{"formula": "Mg3CdTe4", "sg": "P-43m", "case": "Pt on Cd's site, an ordered alloy, with the pure elements as reservoirs", "xc": "HSE", "remark": "a hybrid suits this metal reservoir poorly; not checked against measurements", "defect formation energy at mid-gap [eV]": 2.22, "preferred defect charge q with the electron chemical potential at mid-gap [e]": 0.00, "charge-state +1 formation energy (E_F at the VB maximum) [eV]": 1.65, "charge-state 0 formation energy (E_F at the VB maximum) [eV]": 2.22, "charge-state -1 formation energy (E_F at the VB maximum) [eV]": 3.77, "charge-state -2 formation energy (E_F at the VB maximum) [eV]": 6.16}
{"formula": "monoclinic HfO₂", "case": "tungsten interstitial (Wᵢ), spin-polarized, total moment 1 μB at charge state +1 and 0 μB at charge state 0", "xc": "HSE", "remark": "the spin is unsure; such values missed their lab check", "structural relaxation energy of the q = +1 state from the atomic positions of the q = 0 state [eV]": 0.90, "Huang-Rhys parameter for charge state +1, from the relaxed geometry of charge state 0": 27, "effective harmonic phonon energy of the q = +1 potential energy curve in the +1/0 configuration coordinate diagram [meV]": 26, "structural relaxation energy of the q = 0 state from the atomic positions of the q = +1 state [eV]": 0.81, "Huang-Rhys parameter for charge state 0, from the relaxed geometry of charge state +1": 25, "effective harmonic phonon energy of the q = 0 potential energy curve in the +1/0 configuration coordinate diagram [meV]": 25}
{"formula": "tetragonal HfSiO₄", "sg": "No. 141", "case": "hydrogen–aluminum defect pair (Hᵢ–Al(Si)), lowest-energy structure taken separately for each charge", "xc": "HSEsol", "remark": "not checked against measurements", "donor level (1+/0) above E_v [eV]": 0.21, "pressure coefficient of the (+1/0) transition level relative to the valence band maximum [meV/GPa]": -2, "∂(E_CBM − ε(+1/0))/∂P [meV/GPa]": 25}
{"formula": "Cr solute at the Σ9(221)[1-10] STGB in bcc Mo", "case": "replacing the most tightly squeezed molybdenum atom, one solute atom for every 0.89 nm²", "xc": "r²SCAN", "remark": "this method missed its lab check", "solute segregation energy, referenced to a substitutional site in bulk Mo (negative values favour segregation) [eV]": -0.91}
{"formula": "HfZrO4", "sg": "Pc", "case": "Al on Zr's site next to Ta on Hf's site, an ordered alloy, in its lowest form at each charge", "xc": "r²SCAN", "remark": "its two charges lie on unlike sites or axes; not checked against measurements", "acceptor level (0/1−) above E_v [eV]": 4.18, "pressure coefficient of the (0/-1) transition level relative to the valence band maximum [meV/GPa]": 6, "∂(E_CBM − ε(0/-1))/∂P [meV/GPa]": 7}
{"formula": "amorphous In-Ga mixed oxide with a molar In-to-Ga ratio of 1:5", "case": "O atom (bonded to 1 In and 2 Ga; 3.65 Å from the defect) at interstitial H (charge -1; as H on metal; nearest metals Ga at 1.5 Å, In at 2.2 Å, Ga at 2.7 Å, Ga at 3.1 Å and Ga at 3.2 Å)", "xc": "r²SCAN", "remark": "not checked against measurements; a learned potential made the glass; usually not the lowest form at this charge; without the cell's charged background, about 0.2 eV higher per unit of positive charge; with the core hole its sign may differ", "initial-state ΔBE(O 1s) vs. the O mean in the defect-free film [eV]": -0.88, "O 1s binding energy shift without final-state effects, relative to the same atom in the absence of the defect [eV]": -0.47}
{"formula": "orthorhombic TiSi", "sg": "No. 62", "case": "Pd dissolved, Δμ_i ≤ 0 and vacancy E_f ≥ 0 as the only bounds on the rich limits, no limits from other compounds", "xc": "RPBE on r²SCAN geometries", "remark": "not checked against measurements", "Q_int (equilibrium, Ti-rich, from the most stable site) [eV]": 4.87, "Q_int (equilibrium, Si-rich, from the most stable site) [eV]": 4.17}
{"formula": "cubic CaF₂", "sg": "No. 225", "case": "bismuth incorporated on the calcium sublattice (Bi(Ca))", "xc": "HSE", "remark": "spin-orbit coupling matters here, and is left out; the host's gap may be too narrow", "transition level (1+/1−) above E_v [eV]": 7.11, "transition level (1+/1−) below E_c [eV]": 2.33, "double acceptor level (1−/2−) above E_v [eV]": 7.53, "double acceptor level (1−/2−) below E_c [eV]": 1.92, "triple acceptor level (2−/3−) above E_v [eV]": 8.10, "triple acceptor level (2−/3−) below E_c [eV]": 1.34}
{"formula": "outward diffusion of N at the Al-terminated Al3Ti(110) surface", "case": "the most weakly bound atom of an adsorbed layer of 10.0 N atoms/nm² (7 per cell), with the others left on the surface, from its most stable site 2.15 to 5 Å deep to that up to 2.15 Å deep", "xc": "RPBE on rescaled rev-vdW-DF2 geometries", "remark": "not checked against measurements; the layer reconstructs the surface, and other reconstructions may be lower; a whole plane shifted sideways, so it may depend on the slab's size; the saddle leads to a state with a displaced host atom; not the effective barrier, as the route passes a lower minimum that would trap the atom", "transition-state energy relative to the initial state, excluding zero-point energy [eV]": 0.69}
{"formula": "InP", "case": "niobium incorporated on the indium sublattice (Nb(In)), defect charge of +2", "xc": "PBEsol (partly with r²SCAN force constants) + T-matrix", "remark": "not checked against measurements; the defect's scattering is probably a little low; a charged defect's resonance can depend on the cell's size; from a small supercell, whose images affect the defect strongly", "lowest phonon resonance frequency (sharp or broad resonance) in the scattering phase shifts [THz]": 2.2}
{"formula": "orthorhombic ZnMgO₂", "sg": "No. 26", "case": "cadmium incorporated on the zinc sublattice (Cd(Zn)), alloy with ordered site occupancies", "xc": "DD-RSH-CAM", "remark": "not converged with the cell's size", "no-phonon line energy for electron trapping by the defect in charge state +1 [eV]": 4.59, "structural relaxation energy after a defect of charge +1 captures an electron [eV]": 1.28, "average phonon energy for electron capture in charge state +1 [meV]": 48, "lower bound on the Huang–Rhys factor S for electron capture in charge state +1": 26.6, "classical barrier height E_b for radiationless electron capture at defect charge +1 [eV]": 2.14, "luminescence peak if a centre of charge +1 captures an electron radiatively [eV]": 3.31}
{"formula": "reaction Cu(P(CH3)3)(Cp)* → Cu(cyclo[CCHCHCHCH])(P(CH3)3)* + H* on Al/Cu-terminated θ-CuAl2(101)", "xc": "harmonic transition-state theory on RPBE//rev-vdW-DF2", "log10 of the backward rate constant in site⁻¹ s⁻¹ at 300 °C and unit coverages": 1.1, "log10 of the probability of reaction per surface impingement from the gas at 300 °C": -11.7}
{"formula": "gaseous Cu(Me-amd)2⁻", "case": "singlet, rearranged, anion of: bis(N,N'-dimethylacetamidinato)copper", "xc": "ωB97X-D3(BJ)", "smallest Cu–N separation [angstrom]": 1.889}
{"formula": "tetragonal ZnMgSe₂", "sg": "No. 115", "case": "zirconium incorporated on the magnesium sublattice (Zr(Mg)), chemically ordered alloy, elemental reservoirs (Δμ_i = 0 for all species)", "xc": "r²SCAN+rVV10 with HSE06 band edges", "remark": "not checked against measurements", "defect formation energy at mid-gap [eV]": 0.96, "preferred defect charge q with the electron chemical potential at mid-gap [e]": 2}
{"formula": "clean Cu(111) surface", "case": "C atom (bonded to H, 2 C and La; one of 15 alike) of intact adsorbed LaCp3, 1.14 nm⁻² coverage", "xc": "r²SCAN ΔSCF on r²SCAN+rVV10 geometries", "remark": "its lab check passed, but had no case like this; at best metastable, as a reacted form is lower", "C 1s BE (vs. E_F, one-point calibration to experiment) [eV]": 283.48}
{"formula": "amorphous multicomponent oxide with In, Ga and Zn cations in a mole ratio of 1:1:4", "case": "In atom (neighbours O at 2.13, 2.22, 2.22 and 2.25 Å; H at 1.95 Å; nearest metal Zn at 3.15 Å; 1.95 Å from the defect) at an O vacancy with one H 3.6 Å away (charge 0; as H on metal; the missing O was bonded to 2 In and 2 Zn; the metals nearest to the vacant site are In at 1.9 Å, In at 2.2 Å, Zn at 2.3 Å, Zn at 2.5 Å and In at 3.5 Å)", "xc": "LAK on r²SCAN geometries", "remark": "not checked against measurements; a learned potential made the glass; it may ionize in a larger cell; the isotropic part lacks core polarization; this form is never the stable one in HSE06", "¹¹⁵In Fermi contact hyperfine coupling [MHz]": 945, "principal hyperfine parameter A_ii of ¹¹⁵In (smallest in magnitude) [MHz]": 890, "¹¹⁵In hyperfine interaction along the principal axis of second-strongest coupling [MHz]": 891, "principal value of A(¹¹⁵In) with the largest magnitude [MHz]": 1054}
{"formula": "the aqueous equilibrium [Au(C2H3N3)(OH)] + C2H2N3⁻ ⇌ [Au(C2H2N3)2]⁻ + H2O", "case": "ligand, in any protonation state: 1,2,4-triazole", "xc": "DLPNO-CCSD(T)/CBS//B3LYP-D4 plus ωB97M-V/SMD solvation with no outer waters", "remark": "the same calculation in ωB97M-V/SMD missed its lab check; the method's mean absolute error on like measurements is 9.5 log units", "log stability constant (log₁₀ K) at 25 °C": 15.4}
{"formula": "gas-phase ion-pair formation e⁻ + MnCp(CO)(NCMe) → MnCp(CO)⁻ + MeCN⁺ + e⁻", "case": "NCMe: acetonitrile", "xc": "B2GP-PLYP-D3(BJ)//ωB97X-D3(BJ)", "remark": "not checked against measurements; a ground state's spin is unsure; spin-contaminated", "thermodynamic threshold energy at 0 K [eV]": 12.21}
{"formula": "GaAl3P4", "sg": "P-43m", "case": "interstitial B, an ordered alloy", "xc": "HSE", "remark": "a lower state may be missing; this method missed its lab check", "transition level (3+/1+) above E_v [eV]": 0.41, "transition level (3+/1+) below E_c [eV]": 1.90}
{"formula": "amorphous In-Zn mixed oxide with a molar In-to-Zn ratio of 5:1", "case": "O atom (bonded to 3 In and 1 Zn; 3.71 Å from the defect) at interstitial H (charge -1; as H on metal; nearest metals In at 1.9 Å, In at 2.0 Å, In at 2.8 Å, Zn at 3.0 Å and In at 3.2 Å)", "xc": "HSE06 on r²SCAN geometries", "remark": "such values missed their lab check; a learned potential made the glass; usually not the lowest form at this charge; includes a lasting rearrangement of the glass", "¹⁷O quadrupole coupling constant (C_Q) [MHz]": 2.15}
{"formula": "gaseous SiH2FBr", "case": "name: bromofluorosilane", "xc": "binary-encounter-Bethe (BEB) theory on G0W0 levels//ωB97X-D3(BJ)", "remark": "this method missed its lab check", "maximum of the total ionization cross section σ_ion(E) for electron collisions [Å²]": 8.53}
{"formula": "monoclinic ZrO2", "sg": "P21/c", "case": "La on Zr's site next to interstitial H, charge +1, spin 1/2, about C1 symmetry, nucleus: Zr with 7 O at 2.03 to 2.32 Å, 3.95 Å from the atom with the most spin", "xc": "r²SCAN on HSE06 geometries", "remark": "a lower, rearranged state exists; the isotropic part is numerically unsure by about 3 MHz; the isotropic part lacks core polarization; in a test radical the isotropic part was over 25% off the all-electron value", "⁹¹Zr Fermi contact term A_iso [MHz]": -5.74}
{"formula": "InAlP₂:Ge (P-4m2, [Ge] = 3.4×10²⁰ cm⁻³, 3.12% of In sites)", "case": "chemically ordered alloy, periodic neutral impurities, r2SCAN lattice of the undoped host, spin-orbit coupling neglected", "xc": "r²SCAN", "remark": "not checked against measurements", "computed energy gap of the pure host crystal [eV]": 1.920}
{"formula": "1T-HfS₂", "case": "palladium interstitial (Pdᵢ)", "xc": "HSE", "remark": "a lower state may be missing; a charge may not be stable; this method missed its lab check on levels", "no-phonon line energy for electron trapping by the defect in charge state +1 [eV]": 1.10, "structural relaxation energy after a defect of charge +1 captures an electron [eV]": 0.72}